With r2SCAN+rVV10, we obtain for MnGaAlTe3Se (space group Pmn21) a bulk modulus B0 of 36 GPa.
Calculations on Mn5Si3B (space group P63/mcm) with r²SCAN yield a bulk modulus B0 of 166 GPa.